Simulation summary

crystal & symmetry & system & functional & remark & result \\
\hline
InS & - & nanosheet, at the lattice parameters of InSe & PBE & - & ionization energy 6.12 eV \\
SbWAs$_{3}$ & R$\bar{3}$c, No. 167 & - & PET-MAD-S 1.6 (machine-learned potential) & - & volume 21.5 Å³/atom \\
Al2NP & R3m & +1.6% uniaxial strain along [1-100] & r2SCAN & - & volume 15.2 Å³/atom \\
cubic ScN & - & ε_[110] = -2.4%, uniaxial & PET-MAD-S 1.6 (machine-learned potential) & - & lowest optical phonon at the zone centre (negative if imaginary) 350.1 cm⁻¹ \\
Sn$_{4}$Ge$_{3}$C & Pm, No. 6 & - & PBE & doubtful: the result may have an error that comes from the set-up or the analysis & mean distance from the Sn site to its first shell of neighbours 2.661 Å \\
NiRu & R$\bar{3}$m, No. 166 & at the lattice parameters of NiCu & LDA & doubtful & net moment 0.00 μB/atom \\
ordered Ta$_{0.8}$Nb$_{0.2}$C & P$\bar{6}$m2, No. 187 & at the lattice parameters of Ta$_{4}$NbN$_{5}$ & PET-MAD-S 1.6 (machine-learned potential) & - & elastic constant C44 88.46 GPa; Poisson's ratio (Hill average) 0.302; longitudinal speed of sound in a polycrystal 5.814 km/s; transverse speed of sound in a polycrystal 3.098 km/s; elastic Debye temperature 466.7 K \\
Ti2CN & P4/mmm & +1.6% uniaxial strain along [100] & r2SCAN & - & density of states within about 0.2 eV of the Fermi level 0.307 states/eV per atom; mean Fermi velocity 6.234 10⁵ m/s; energy relative to the unstrained cell 3.780 meV/atom; uniaxial stress, positive in tension 7.872 GPa \\
Co$_{2}$Cu$_{3}$Al$_{2}$ & R3m, No. 160 & -0.5% biaxial strain parallel to (0001) & EAM (force field) & - & volume 12.8 Å³/atom \\
Pb$_{3}$HfNb$_{2}$O$_{9}$ & Cmmm, No. 65 & - & MACE-MPA-0 (machine-learned potential) & without LO-TO splitting & top optical phonon 634 cm-1 \\
ScInAlN$_{3}$ & P3m1, No. 156 & -1% biaxial strain parallel to (0001) & PBEsol & without LO-TO splitting & top optical phonon 675 cm-1 \\
Ni$_{2}$GaAs & Pmc2$_{1}$, No. 26 & biaxially strained by +2% in the (001) plane, cell otherwise fixed & PBEsol & - & mean distance to the nearest neighbour 2.352 Å; shortest distance from Ga to its first shell of neighbours 2.387 Å; longest distance from Ga to its first shell of neighbours 2.546 Å \\